Computed values

ωB97M-V/SMD//B3LYP-D4 with no outer waters gives the aqueous conversion of [Mn(HPO4)(H2O)5] (octahedral, sextet, ligand bound by 1 phosphoryl O, protonated at phosphoryl O) to [Mn(HPO4)(H2O)4] (octahedral, sextet, ligand bound by 2 phosphoryl O, protonated at phosphoryl O) (balanced by liquid water; ligand, in any protonation state: phosphate) (remark: not checked against measurements) a standard Gibbs free energy change at 25 °C of 5.8 kJ mol⁻¹. LC-ωPBE-D3(BJ)/SMD//B3LYP-D4 with no outer waters gives the aqueous conversion of [CeCl2(H2O)6]²⁺ (square antiprismatic, singlet) to [CeCl2(H2O)5]²⁺ (pentagonal bipyramidal, singlet) (H₂O(l) used to balance the equation) (remark: not checked against measurements) a standard Gibbs free energy change at 25 °C of 8.4 kJ mol⁻¹. ωB97M-V/SMD//B3LYP-D4 with no outer waters gives the aqueous conversion of [Si(C4H4O5)(OH)2(H2O)] (trigonal bipyramidal, singlet, ligand bound by 1 alcohol O and 1 carboxyl O, protonated at carboxyl O) to [Si(C4H5O5)(OH)3] (tetrahedral, singlet, ligand bound by 1 alcohol O, protonated at carboxyl O ×2) (balanced by liquid water; ligand, in any protonation state: L-malate) (remark: not checked against measurements) a standard Gibbs free energy change at 25 °C of -9.5 kJ mol⁻¹. PBE0-D3(BJ)/SMD//B3LYP-D4 with no outer waters predicts that the aqueous conversion of [FeCl3(H2O)3] (distorted octahedral, sextet) to [FeCl3(H2O)2] (trigonal bipyramidal, sextet) (balanced by liquid water) (remark: not checked against measurements) has a standard Gibbs free energy change at 25 °C of 3.4 kJ mol⁻¹. ωB97M-V/SMD//B3LYP-D4 with no outer waters predicts that the aqueous conversion of [Sb(C2H3O2)(OH)2(H2O)] (seesaw, singlet, ligand bound by 1 carboxyl O) to [Sb(C2H4O2)(OH)3] (seesaw, singlet, ligand bound by 1 carboxyl O, protonated at carboxyl O) (balanced by liquid water; ligand, in any protonation state: acetate) (remark: not checked against measurements) has a standard Gibbs free energy change at 25 °C of 5.5 kJ mol⁻¹. ωB97M-V/SMD//B3LYP-D4 with no outer waters gives the change from octahedral [ZnF2(H2O)4] (S = 0) to trigonal bipyramidal [ZnF2(H2O)3] (S = 0) in aqueous medium (H₂O(l) used to balance the equation) (remark: not checked against measurements) a standard Gibbs free energy change at 25 °C of -5.4 kJ mol⁻¹. r2SCAN-D4/SMD//B3LYP-D4 with no outer waters predicts that the aqueous conversion of [MnCl3(H2O)2]⁻ (trigonal bipyramidal, sextet) to [MnCl3(H2O)]⁻ (tetrahedral, sextet) (H₂O(l) used to balance the equation) (remark: not checked against measurements) has a standard Gibbs free energy change at 25 °C of -4.6 kJ mol⁻¹. PBE0-D3(BJ)/SMD//B3LYP-D4 with no outer waters gives the aqueous conversion of [Fe(C2O4)(H2O)4] (octahedral, quintet, ligand bound by 2 carboxyl O) to [Fe(C2O4)(H2O)5] (pentagonal bipyramidal, quintet, ligand bound by 2 carboxyl O) (balanced by liquid water; ligand, in any protonation state: oxalate) (remark: not checked against measurements) a standard Gibbs free energy change at 25 °C of 30.6 kJ mol⁻¹. PBE0-D3(BJ)/SMD//B3LYP-D4 with no outer waters gives the aqueous conversion of [In(C3H5O3)(H2O)4]²⁺ (octahedral, singlet, ligand bound by 1 alcohol OH and 1 carboxyl O, protonated at coordinated alcohol O) to [In(C3H5O3)(H2O)6]²⁺ (capped trigonal prismatic, singlet, ligand bound by 1 carboxyl O, protonated at alcohol O) (balanced by liquid water; ligand, in any protonation state: L-lactate) (remark: not checked against measurements) a standard Gibbs free energy change at 25 °C of 35.2 kJ mol⁻¹. LC-ωPBE-D3(BJ)/SMD//B3LYP-D4 with no outer waters gives the aqueous conversion of [Bi(C3H4N2)(H2O)7]³⁺ (dodecahedral, singlet, ligand bound by 1 ring N, protonated at ring N) to [Bi(C3H4N2)(H2O)8]³⁺ (capped square antiprismatic, singlet, ligand bound by 1 ring N, protonated at ring N) (balanced by liquid water; ligand, in any protonation state: pyrazole) (remark: not checked against measurements) a standard Gibbs free energy change at 25 °C of 16.0 kJ mol⁻¹. r2SCAN-D4/SMD//B3LYP-D4 with no outer waters predicts that the aqueous conversion of [MoF(OH)3(H2O)2] (distorted octahedral, triplet) to [MoOF(OH)(H2O)2] (square pyramidal, singlet) (H₂O(l) used to balance the equation) (remark: not checked against measurements) has a standard Gibbs free energy change at 25 °C of 53.4 kJ mol⁻¹. ωB97M-V/SMD//B3LYP-D4 with no outer waters gives the aqueous conversion of [NbO(H3SiO4)(OH)2(H2O)2] (distorted octahedral, singlet, ligand bound by 1 O, protonated at O ×3) to [NbO(H3SiO4)(OH)2(H2O)] (trigonal bipyramidal, singlet, ligand bound by 1 O, protonated at O ×3) (balanced by liquid water; ligand, in any protonation state: silicate) (remark: not checked against measurements) a standard Gibbs free energy change at 25 °C of 6.3 kJ mol⁻¹. r2SCAN-D4/SMD//B3LYP-D4 with no outer waters predicts that the aqueous conversion of [Cu(C6H4NO2)(H2O)4]⁺ (octahedral, doublet, ligand bound by 1 carboxyl O and 1 ring N) to [Cu(C6H4NO2)(H2O)3]⁺ (square pyramidal, doublet, ligand bound by 1 carboxyl O and 1 ring N) (balanced by liquid water; ligand, in any protonation state: picolinate) (remark: not checked against measurements) has a standard Gibbs free energy change at 25 °C of -3.4 kJ mol⁻¹. PBE0-D3(BJ)/SMD//B3LYP-D4 with no outer waters predicts that the aqueous conversion of [Ga(C4H4O5)(H2O)3]⁺ (octahedral, singlet, ligand bound by 1 alcohol OH and 2 carboxyl O, protonated at coordinated alcohol O) to [Ga(C4H4O5)(H2O)4]⁺ (octahedral, singlet, ligand bound by 1 alcohol O and 1 carboxyl O, protonated at carboxyl O) (balanced by liquid water; ligand, in any protonation state: L-malate) (remark: not checked against measurements) has a standard Gibbs free energy change at 25 °C of 3.2 kJ mol⁻¹. LC-ωPBE-D3(BJ)/SMD//B3LYP-D4 with no outer waters predicts that the aqueous conversion of [Ru(C2H8N2)(H2O)4]³⁺ (octahedral, doublet, ligand bound by 2 amine N) to [Ru(C2H9N2)(OH)(H2O)4]³⁺ (octahedral, doublet, ligand bound by 1 amine N, protonated at amine N) (balanced by liquid water; ligand, in any protonation state: ethylenediamine) (remark: not checked against measurements) has a standard Gibbs free energy change at 25 °C of 36.5 kJ mol⁻¹. ωB97M-V/SMD//B3LYP-D4 with 12 explicit outer waters and a learned potential's vibrations predicts that the aqueous conversion of [B(C4H4O6)(OH)2]⁻ (tetrahedral, singlet, ligand bound by 1 alcohol O and 1 carboxyl O, protonated at alcohol O and carboxyl O) to [B(C4H3O6)(OH)(H2O)]⁻ (tetrahedral, singlet, ligand bound by 1 alcohol O and 1 carboxyl O, protonated at alcohol O) (balanced by liquid water; ligand, in any protonation state: L-tartrate) (remark: not checked against measurements; unsure by about 10 kJ/mol) has a standard Gibbs free energy change at 25 °C of 3.0 kJ mol⁻¹. ωB97M-V/SMD//B3LYP-D4 with no outer waters predicts that the aqueous conversion of [Bi(NH3)4(H2O)4]³⁺ (distorted dodecahedral, singlet) to [Bi(NH3)4(H2O)]³⁺ (square pyramidal, singlet) (H₂O(l) used to balance the equation) (remark: not checked against measurements) has a standard Gibbs free energy change at 25 °C of -4.3 kJ mol⁻¹. ωB97M-V/SMD//B3LYP-D4 with no outer waters predicts that the aqueous conversion of [Mn(C6H5O7)(H2O)4]⁻ (octahedral, sextet, ligand bound by 2 carboxyl O, protonated at alcohol O) to [Mn(C6H5O7)(H2O)2]⁻ (trigonal bipyramidal, sextet, ligand bound by 1 alcohol OH and 2 carboxyl O, protonated at coordinated alcohol O) (balanced by liquid water; ligand, in any protonation state: citrate) (remark: not checked against measurements) has a standard Gibbs free energy change at 25 °C of -4.0 kJ mol⁻¹. ωB97M-V/SMD//B3LYP-D4 with no outer waters gives the aqueous conversion of [MoO2(C2H4NO2)(C2H5NO2)(OH)] (distorted octahedral, singlet, ligand bound by 1 amine N and 2 carboxyl O, protonated at amine N) to [MoO2(C2H4NO2)2] (octahedral, singlet, ligand bound by 2 amine N and 2 carboxyl O) (balanced by liquid water; ligand, in any protonation state: glycinate) (remark: not checked against measurements) a standard Gibbs free energy change at 25 °C of 12.3 kJ mol⁻¹. PBE0-D3(BJ)/SMD//B3LYP-D4 with no outer waters gives the aqueous conversion of [B(C4H4O6)(OH)] (trigonal planar, singlet, ligand bound by 2 alcohol O, protonated at carboxyl O ×2) to [B(C4H4O6)(OH)(H2O)] (tetrahedral, singlet, ligand bound by 1 alcohol O and 1 carboxyl O, protonated at alcohol O and carboxyl O) (balanced by liquid water; ligand, in any protonation state: L-tartrate) (remark: not checked against measurements) a standard Gibbs free energy change at 25 °C of 6.7 kJ mol⁻¹. ωB97M-V/SMD//B3LYP-D4 with no outer waters predicts that the aqueous conversion of [Ce(C2H5O7P2)(OH)(H2O)5]⁻ (square antiprismatic, doublet, ligand bound by 2 phosphoryl O, protonated at alcohol O and phosphoryl O) to [Ce(C2H5O7P2)(OH)(H2O)3]⁻ (octahedral, doublet, ligand bound by 2 phosphoryl O, protonated at alcohol O and phosphoryl O) (balanced by liquid water; ligand, in any protonation state: 1-hydroxyethane-1,1-diphosphonate) (remark: not checked against measurements) has a standard Gibbs free energy change at 25 °C of -13.3 kJ mol⁻¹. r2SCAN-D4/SMD//B3LYP-D4 with no outer waters gives the aqueous conversion of [Hg(C6H5N3)(OH)(H2O)2]⁺ (distorted seesaw, singlet, ligand bound by 1 ring N, protonated at ring N) to [Hg(C6H5N3)(OH)]⁺ (linear, singlet, ligand bound by 1 ring N, protonated at ring N) (balanced by liquid water; ligand, in any protonation state: benzotriazole) (remark: not checked against measurements) a standard Gibbs free energy change at 25 °C of -8.8 kJ mol⁻¹. PBE0-D3(BJ)/SMD//B3LYP-D4 with no outer waters predicts that the aqueous conversion of [SnCl(OH)(H2O)2] (seesaw, singlet) to [SnCl(OH)] (bent, singlet) (balanced by liquid water) (remark: not checked against measurements) has a standard Gibbs free energy change at 25 °C of 7.9 kJ mol⁻¹. r2SCAN-D4/SMD//B3LYP-D4 with no outer waters predicts that the aqueous conversion of [Fe(C4H5O4)(OH)(H2O)4]⁺ (octahedral, sextet, ligand bound by 1 carboxyl O, protonated at carboxyl O) to [Fe(C4H5O4)(OH)(H2O)3]⁺ (octahedral, sextet, ligand bound by 2 carboxyl O, protonated at carboxyl O) (balanced by liquid water; ligand, in any protonation state: succinate) (remark: not checked against measurements) has a standard Gibbs free energy change at 25 °C of 8.5 kJ mol⁻¹. ωB97M-V/SMD//B3LYP-D4 with 12 explicit outer waters and a learned potential's vibrations gives the aqueous conversion of [NbO(NO3)(OH)2(H2O)2] (octahedral, singlet, ligand bound by 1 O) to [NbO(NO3)(OH)2(H2O)2] (pentagonal bipyramidal, singlet, ligand bound by 2 O) (ligand, in any protonation state: nitrate) (remark: not checked against measurements; unsure by about 10 kJ/mol) a standard Gibbs free energy change at 25 °C of 7.0 kJ mol⁻¹. ωB97M-V/SMD//B3LYP-D4 with no outer waters gives the aqueous conversion of [Sb(C3H2O4)(OH)(H2O)] (seesaw, singlet, ligand bound by 2 carboxyl O) to [Sb(C3H3O4)(OH)2] (trigonal pyramidal, singlet, ligand bound by 1 carboxyl O, protonated at carboxyl O) (balanced by liquid water; ligand, in any protonation state: malonate) (remark: not checked against measurements) a standard Gibbs free energy change at 25 °C of 3.4 kJ mol⁻¹. PBE0-D3(BJ)/SMD//B3LYP-D4 with no outer waters gives the aqueous conversion of [Mn(C2H2N3)(H2O)5]⁺ (octahedral, sextet, ligand bound by 1 ring N) to [Mn(C2H2N3)(H2O)4]⁺ (trigonal bipyramidal, sextet, ligand bound by 1 ring N) (balanced by liquid water; ligand, in any protonation state: 1,2,4-triazole) (remark: not checked against measurements) a standard Gibbs free energy change at 25 °C of 8.2 kJ mol⁻¹. ωB97M-V/SMD//B3LYP-D4 with no outer waters gives the aqueous conversion of [WO(C4H4O6)(OH)2(H2O)] (distorted octahedral, singlet, ligand bound by 1 alcohol O and 1 carboxyl O, protonated at alcohol O and carboxyl O) to [WO(C4H4O6)(OH)2] (octahedral, singlet, ligand bound by 1 alcohol O and 2 carboxyl O, protonated at alcohol O and carboxyl O) (balanced by liquid water; ligand, in any protonation state: L-tartrate) (remark: not checked against measurements) a standard Gibbs free energy change at 25 °C of 2.4 kJ mol⁻¹. LC-ωPBE-D3(BJ)/SMD//B3LYP-D4 with no outer waters gives the aqueous conversion of [TiO(C2O4)(OH)2]²⁻ (distorted square pyramidal, singlet, ligand bound by 2 carboxyl O) to [Ti(C2O4)(OH)4]²⁻ (octahedral, singlet, ligand bound by 2 carboxyl O) (balanced by liquid water; ligand, in any protonation state: oxalate) (remark: not checked against measurements) a standard Gibbs free energy change at 25 °C of 20.3 kJ mol⁻¹. PBE0-D3(BJ)/SMD//B3LYP-D4 with no outer waters predicts that the aqueous conversion of [Cu(S2O3)(H2O)3]⁻ (roughly seesaw, singlet, ligand bound by 1 S) to [Cu(S2O3)(H2O)2]⁻ (T-shaped, singlet, ligand bound by 1 S) (balanced by liquid water; ligand, in any protonation state: thiosulfate) (remark: not checked against measurements) has a standard Gibbs free energy change at 25 °C of -4.9 kJ mol⁻¹. r2SCAN-D4/SMD//B3LYP-D4 with no outer waters gives the aqueous conversion of [Hf(CHO2)(OH)3(H2O)2] (distorted octahedral, singlet, ligand bound by 1 carboxyl O) to [Hf(CHO2)(OH)3(H2O)] (octahedral, singlet, ligand bound by 2 carboxyl O) (balanced by liquid water; ligand, in any protonation state: formate) (remark: not checked against measurements) a standard Gibbs free energy change at 25 °C of 15.0 kJ mol⁻¹. LC-ωPBE-D3(BJ)/SMD//B3LYP-D4 with no outer waters gives the aqueous conversion of [MnCl2(H2O)4] (octahedral, sextet) to [MnCl2(H2O)3] (trigonal bipyramidal, sextet) (balanced by liquid water) (remark: not checked against measurements) a standard Gibbs free energy change at 25 °C of -4.3 kJ mol⁻¹.